Cu in Fm-3m, #225, suspended (100)-oriented film, 1.07 nm in thickness,, 6-atomic-layer slab, ordered N adsorption on the top side at 7.8 × 10¹⁴ atoms/cm², conduction along [011] at 300 K, site-projected within atomic spheres by r²SCAN (remark: the adsorbed layer is unstable against desorbing as molecules) -> proportion of the total ballistic conductance G_bal in the nitrogen adlayer 4.3 %, fraction of the ballistic conductance carried by layer 1 from the top 9.9 %, fraction of the ballistic conductance carried by layer 2 from the top 14.6 %, fraction of the ballistic conductance carried by layer 3 from the top 17.8 %, fraction of the ballistic conductance carried by layer 4 from the top 18.5 %, fraction of the ballistic conductance carried by layer 5 from the top 18.0 %
HfN in Fm-3m, #225, suspended (111)-oriented film, 2.99 nm in thickness,, 23 atomic layers, Hf-terminated on both sides, T = 300 K, transport along [10-1], projected onto atomic spheres by r²SCAN (remark: a slightly lower magnetic state may exist) -> layer-resolved ballistic conductance fraction (layer 1 from the top, Hf plane) 14.8 %, layer-resolved ballistic conductance fraction (layer 2 from the top, N plane) 0.8 %, layer-resolved ballistic conductance fraction (layer 3 from the top, Hf plane) 2.5 %, layer-resolved ballistic conductance fraction (layer 4 from the top, N plane) 1.1 %, layer-resolved ballistic conductance fraction (layer 5 from the top, Hf plane) 6.6 %, layer-resolved ballistic conductance fraction (layer 6 from the top, N plane) 1.3 %
Ta in Im-3m, #229, suspended (111)-oriented film, 2.96 nm in thickness,, 31 atomic layers thick, [10-1] transport at 300 K, states projected onto atom-centered spheres by r²SCAN (remark: magnetic here, unlike the bulk, perhaps spuriously; functionals differ widely on its moments) -> fraction of the ballistic conductance carried by layer 7 from the top 3.7 %, fraction of the ballistic conductance carried by layer 8 from the top 3.4 %, fraction of the ballistic conductance carried by layer 9 from the top 3.4 %, fraction of the ballistic conductance carried by layer 10 from the top 3.6 %, fraction of the ballistic conductance carried by layer 11 from the top 3.6 %, fraction of the ballistic conductance carried by layer 12 from the top 3.7 %